Within PET-MAD (a learned potential), B migration in the +1 charge state along the O–Si⁴⁺–O path at a thick, rough Si(001)/SiO2 interface (model C, around site 15, Si–O–Si angles 134° and 142°) is found to have an energy difference for the hop (final minus initial) of 0.349 eV and a migration barrier Em of 3.08 eV.